| Compound | System | Functional | Remark | Result |
|---|---|---|---|---|
| amorphous SiO2 with a surface F coverage of 4.1 nm⁻² | etch step (*O)2SiF2 + FNO(g) → (*O)SiF3 + *ONO (FNO breaking the Si-O back bond; once the site has reacted with 1 HF), site: Si, initial bonds: F 1.56 Å, F 1.57 Å, O 1.60 Å, O 1.60 Å, bond broken: 1.60 Å, cell area: 1.45 nm² | r²SCAN+rVV10 | one patch of a glass that a learned potential made; one site of one small amorphous model; the surface is metastable, as it has a lower form | out-of-plane dipole change per cell with the reaction products still adsorbed (relative to the surface before reaction, positive outwards) 0.16 e Å |
| O vacancy with 2 added H atoms near the monoclinic HfO2(001)/amorphous SiO2 interface | d_int = 2.0 Å (in a-SiO2, from interface #1) | DFT-r2SCAN | one site in one model; the passivant doesn't stay bonded at the defect; not checked against measurements | binding energy (positive if bound) relative to 2 free H atoms (Fermi level at the VBM of monoclinic HfO2) 8.18 eV |